First-principles data

formula; symmetry; functional; result
monoclinic Sr2RhSnO6; P2_1/c, #14; DFT (r2SCAN); "rhodium 4d occupation number per atom 7.0; VBM-referenced center of mass of the occupied Rh 4d partial DOS -3.23 eV; tin 5s occupation number per atom 0.6; VBM-referenced center of mass of the occupied Sn 5s partial DOS -7.72 eV; tin 5p occupation number per atom 0.9; VBM-referenced center of mass of the occupied Sn 5p partial DOS -4.99 eV"
cubic Zr6Pd7Al16; Fm-3m, #225; DFT (r2SCAN); compression modulus 141 GPa
orthorhombic FeGaF5; Immm, #71; r2SCAN+U; maximum integrated spin magnetization within an atomic sphere 3.41 μ_B
tetragonal Cs2HgGeTe4; I-42m, #121; r2SCAN+rVV10 shifted to the HSE06 gap; "long-wavelength index of refraction 2.64; high-frequency dielectric constant 6.99; index of refraction at 589 nm 3.26; long-wavelength birefringence 0.317; optical birefringence at 589 nm 0.460; E_onset (direct absorption, α = 1/μm) 1.80 eV"